| compound | space group | case | measured | theory | remark | result |
|---|---|---|---|---|---|---|
| Li2B4O7 | I41cd | start: r²SCAN | optical gap 7.3 eV (absorption edge) | G₀W₀@r2SCAN | - | smallest vertical quasi-particle gap at the G₀W₀ level with an r²SCAN reference 9.50 eV; Eg,dir − Eg (G0W0 on r2SCAN) 0.08 eV |
| YPSe3 | P2_1, monoclinic | - | - | r2SCAN+rVV10 | - | volume per atom 25 Å³/atom |
| La6Gd2O11(101) surface | Pm, monoclinic | - | - | DFT-r2SCAN | - | surface energy γ 0.7 J/m2 |
| BiGeRuO7 | P-1, triclinic | - | - | r2SCAN+rVV10 | the magnetic order is undecided | maximum atomic magnetic moment μ_max 0.37 μ_B; μ_0M_s 0.08 T; magnitude of the spin polarisation of the Fermi-level density of states 100 %; lowest energy among non-FM spin configurations, referenced to FM 0.0 meV per magnetic atom |